{"formula": "2H-MoS2", "sg": "P63/mmc", "case": "interstitial H next to interstitial H, 2H polytype, at the measured lattice, charge 0, atom: Mo with 6 S at 2.38 to 2.41 Å, 4.7 Å from the defect", "xc": "HSE06 ΔSCF on r²SCAN geometries", "remark": "such values missed their lab check, which had only other elements", "core-level Mo 3d binding-energy shift (relative to the perfect crystal) [eV]": -0.03}